First-principles data

| formula | space group | theory | result |
|---|---|---|---|
| Sc4Ni2C5 | Pmm2 | DFT-r2SCAN | mean atoms-in-molecules (AIM) basin volume for Sc 9.8 Å³; mean atoms-in-molecules (AIM) basin volume for Ni 13.3 Å³; mean atoms-in-molecules (AIM) basin volume for C 12.8 Å³ |
| orthorhombic Li<sub>4</sub>AsF | Cmc2<sub>1</sub>, No. 36 | DFT-r2SCAN | mean atoms-in-molecules (AIM) basin volume for Li 3.5 Å³; mean atoms-in-molecules (AIM) basin volume for As 48.9 Å³; mean atoms-in-molecules (AIM) basin volume for F 15.6 Å³ |
| Sr2Ni3IrSb4 | P-4m2 | DFT-r2SCAN | mean atoms-in-molecules (AIM) basin volume for Sr 18.3 Å³; mean atoms-in-molecules (AIM) basin volume for Ni 16.1 Å³; mean atoms-in-molecules (AIM) basin volume for Ir 24.5 Å³; mean atoms-in-molecules (AIM) basin volume for Sb 25.2 Å³ |
| PtCuAu | Cmcm | DFT-r2SCAN | mean atoms-in-molecules (AIM) basin volume for Pt 16.6 Å³; mean atoms-in-molecules (AIM) basin volume for Cu 10.8 Å³; mean atoms-in-molecules (AIM) basin volume for Au 17.3 Å³ |
| orthorhombic LiBaGe<sub>2</sub> | Pnma, No. 62 | DFT-r2SCAN | mean atoms-in-molecules (AIM) basin volume for Li 4.2 Å³; mean atoms-in-molecules (AIM) basin volume for Ba 29.2 Å³; mean atoms-in-molecules (AIM) basin volume for Ge 34.7 Å³ |
| monoclinic MnFe<sub>2</sub>Co<sub>3</sub>Sn<sub>6</sub> | P2/m, No. 10 | DFT-r2SCAN | mean atoms-in-molecules (AIM) basin volume for Mn 12.2 Å³; mean atoms-in-molecules (AIM) basin volume for Fe 13.0 Å³; mean atoms-in-molecules (AIM) basin volume for Co 13.6 Å³; mean atoms-in-molecules (AIM) basin volume for Sn 22.9 Å³ |
| cubic La<sub>12</sub>Fe<sub>6</sub>In | Im-3, No. 204 | DFT-r2SCAN | mean atoms-in-molecules (AIM) basin volume for La 29.3 Å³; mean atoms-in-molecules (AIM) basin volume for Fe 24.5 Å³; mean atoms-in-molecules (AIM) basin volume for In 46.0 Å³ |
| monoclinic SrNiSb | C2/m, No. 12 | r2SCAN+rVV10 | mean atoms-in-molecules (AIM) basin volume for Sr 20.6 Å³; mean atoms-in-molecules (AIM) basin volume for Ni 17.9 Å³; mean atoms-in-molecules (AIM) basin volume for Sb 36.7 Å³ |
| monoclinic La<sub>2</sub>CuSn<sub>2</sub> | C2/m, No. 12 | DFT-r2SCAN | mean atoms-in-molecules (AIM) basin volume for La 25.8 Å³; mean atoms-in-molecules (AIM) basin volume for Cu 19.3 Å³; mean atoms-in-molecules (AIM) basin volume for Sn 32.6 Å³ |
| tetragonal KVNiAs<sub>2</sub> | I-4m2, No. 119 | DFT-r2SCAN | mean atoms-in-molecules (AIM) basin volume for K 20.7 Å³; mean atoms-in-molecules (AIM) basin volume for V 11.1 Å³; mean atoms-in-molecules (AIM) basin volume for Ni 14.6 Å³; mean atoms-in-molecules (AIM) basin volume for As 29.2 Å³ |
| Sr2Cu3AgP4 | P-4m2 | DFT-r2SCAN | mean atoms-in-molecules (AIM) basin volume for Sr 17.2 Å³; mean atoms-in-molecules (AIM) basin volume for Cu 13.4 Å³; mean atoms-in-molecules (AIM) basin volume for Ag 18.0 Å³; mean atoms-in-molecules (AIM) basin volume for P 21.0 Å³ |
| hexagonal Hf<sub>6</sub>NiP<sub>2</sub> | P-62m, No. 189 | DFT-r2SCAN | mean atoms-in-molecules (AIM) basin volume for Hf 16.3 Å³; mean atoms-in-molecules (AIM) basin volume for Ni 18.6 Å³; mean atoms-in-molecules (AIM) basin volume for P 22.4 Å³ |
| orthorhombic Sc<sub>2</sub>PtGa<sub>3</sub> | Fmmm, No. 69 | DFT-r2SCAN | mean atoms-in-molecules (AIM) basin volume for Sc 11.3 Å³; mean atoms-in-molecules (AIM) basin volume for Pt 26.0 Å³; mean atoms-in-molecules (AIM) basin volume for Ga 18.7 Å³ |
| monoclinic Cu<sub>2</sub>PdF<sub>8</sub> | P2<sub>1</sub>/c, No. 14 | r2SCAN+U | mean atoms-in-molecules (AIM) basin volume for Cu 9.6 Å³; mean atoms-in-molecules (AIM) basin volume for Pd 10.4 Å³; mean atoms-in-molecules (AIM) basin volume for F 13.4 Å³ |
| V4Pt5Zn | P4/mmm | DFT-r2SCAN | mean atoms-in-molecules (AIM) basin volume for V 9.8 Å³; mean atoms-in-molecules (AIM) basin volume for Pt 18.5 Å³; mean atoms-in-molecules (AIM) basin volume for Zn 10.6 Å³ |
| monoclinic SrIr<sub>2</sub>In<sub>2</sub> | P2<sub>1</sub>/m, No. 11 | DFT-r2SCAN | mean atoms-in-molecules (AIM) basin volume for Sr 18.9 Å³; mean atoms-in-molecules (AIM) basin volume for Ir 27.2 Å³; mean atoms-in-molecules (AIM) basin volume for In 20.3 Å³ |
| La4NiIn12 | Im-3m | DFT-r2SCAN | mean atoms-in-molecules (AIM) basin volume for La 24.0 Å³; mean atoms-in-molecules (AIM) basin volume for Ni 17.0 Å³; mean atoms-in-molecules (AIM) basin volume for In 26.9 Å³ |
| Nd2Zn5Pb | Cmcm | DFT-r2SCAN | mean atoms-in-molecules (AIM) basin volume for Nd 21.4 Å³; mean atoms-in-molecules (AIM) basin volume for Zn 18.2 Å³; mean atoms-in-molecules (AIM) basin volume for Pb 33.4 Å³ |
| rhombohedral Mg<sub>5</sub>Bi | R32, No. 155 | DFT-r2SCAN | mean atoms-in-molecules (AIM) basin volume for Mg 18.0 Å³; mean atoms-in-molecules (AIM) basin volume for Bi 53.2 Å³ |
| triclinic YPtGa<sub>4</sub> | P-1, No. 2 | DFT-r2SCAN | mean atoms-in-molecules (AIM) basin volume for Y 15.7 Å³; mean atoms-in-molecules (AIM) basin volume for Pt 23.1 Å³; mean atoms-in-molecules (AIM) basin volume for Ga 17.7 Å³ |
| tetragonal Ti<sub>2</sub>FePd<sub>9</sub> | P4/mmm, No. 123 | DFT-r2SCAN | mean atoms-in-molecules (AIM) basin volume for Ti 9.5 Å³; mean atoms-in-molecules (AIM) basin volume for Fe 11.1 Å³; mean atoms-in-molecules (AIM) basin volume for Pd 16.2 Å³ |
| tetragonal Hf<sub>4</sub>TiZn | P4/mmm, No. 123 | DFT-r2SCAN | mean atoms-in-molecules (AIM) basin volume for Hf 21.1 Å³; mean atoms-in-molecules (AIM) basin volume for Ti 17.6 Å³; mean atoms-in-molecules (AIM) basin volume for Zn 20.1 Å³ |
| tetragonal FeCu<sub>4</sub>Au<sub>5</sub> | P4/mmm, No. 123 | DFT-r2SCAN | mean atoms-in-molecules (AIM) basin volume for Fe 11.1 Å³; mean atoms-in-molecules (AIM) basin volume for Cu 11.1 Å³; mean atoms-in-molecules (AIM) basin volume for Au 18.2 Å³ |
| orthorhombic Li<sub>2</sub>MnSnS<sub>4</sub> | Pna2<sub>1</sub>, No. 33 | DFT-r2SCAN | mean atoms-in-molecules (AIM) basin volume for Li 3.7 Å³; mean atoms-in-molecules (AIM) basin volume for Mn 14.3 Å³; mean atoms-in-molecules (AIM) basin volume for Sn 18.3 Å³; mean atoms-in-molecules (AIM) basin volume for S 34.2 Å³ |